DFT results

MgCa2P2 in Cmc21, no. 36 / HSE06 hybrid DFT / theoretical band gap 2.13 eV
MoSBr in F-43m, no. 216 / HSE06 hybrid DFT / theoretical band gap 1.79 eV